Compound, Symmetry, Method, Result
Sr3PdGa3Ge2, P-62m, r2SCAN meta-GGA, interband ε2 (0.5 eV) 19; interband ε2 (0.75 eV) 14; interband ε2 (1 eV) 23; interband ε2 (1.25 eV) 34; interband ε2 (1.5 eV) 32; interband ε2 (2 eV) 24
BaSr2SbN, "P4/mmm, #123", r²SCAN+rVV10, absorption of a small sphere in water (400 to 700 nm) 8.3 μm²/μm³; absorption of a small sphere in water (700 to 1350 nm) 1.6 μm²/μm³